formula; case; functional; remark; result
[Ce(C₂H₄NO₂)(H₂O)₆]2+ cation in aqueous media; "dodecahedral, doublet, ligand bound by 1 O on N and 1 carbonyl O, protonated at amide N; ligand, in any protonation state: acetohydroxamate"; ωB97M-V/SMD//B3LYP-D4 with 12 explicit outer waters; -; total intrinsic atomic orbital (IAO) charge on the outer waters 0.38 e
SiH₂SiH₂ adsorbed on Si-terminated Mo₃Si(110) precovered with 17.7 F per nm²; 1.35 nm² cell; rev-vdW-DF2; "the surface itself rearranges; only a state on top of the layer, and a chemisorbed one may have been missed"; "work-function difference between the surface with and without the adsorbate -0.89 eV; wavenumber of the stiffest harmonic adsorbate mode 2231 cm-1"